Simulation summary

crystal & symmetry & case & method & result \\
\hline
Ag2AlInTe4 & I-4 & (001) biaxial strain, ε = -0.8% & PBE & ΔE vs. the undeformed cell 0.644 meV/atom; average in-plane stress (σxx + σyy)/2 (tensile > 0) -0.352 GPa \\
OsCoNiSi6 & Imm2 & - & LDA & crystal density 6.583 g/cc; average nearest-neighbour interatomic distance 2.312 Å; a 3.793 Å; cell length b 5.516 Å; lattice parameter c 11.49 Å; average nearest-neighbor distance at the 8-coordinate Os site 2.434 Å \\